HfF4 adsorbed on amorphous SiO2 with 4.1 Si-CH3 per nm², coverage 0.69 per nm², intact / r2SCAN+rVV10 (remark: one small patch, and a learned potential made the glass) / adsorbate net charge from Bader analysis -0.11 e / adsorption-induced vacuum level shift 0.83 eV
amorphous InGaZnO4 of low density (4.75 g/cm³), O atom (bonded to 1 In, 1 Ga and 1 Zn; 2.60 Å from the defect) at an O vacancy holding two H (charge 0; as two H on metals; the missing O was bonded to 2 In and 1 Ga; nearest metals Ga at 1.7 Å, In at 2.0 Å, In at 2.4 Å, Ga at 3.3 Å and Zn at 3.8 Å) / r2SCAN (remark: not checked against measurements; a learned potential made the glass; with the core hole its sign may differ) / initial-state O 1s binding energy relative to the average for oxygen in the defect-free film -0.54 eV / initial-state oxygen 1s core-electron binding energy minus that of the same atom without the defect -0.27 eV